Computed values

compound & symmetry & theory & D(E) averaged from about 0.4 eV below to about 0.4 eV above E$_F$ [states/eV per atom] \\
\hline
Sc4Ir7Si6 & Im-3m & DFT-LDA & 0.444 \\
C$_3$MoSi$_2$ & P3m1, no. 156 & optB86b-vdW & 0.339 \\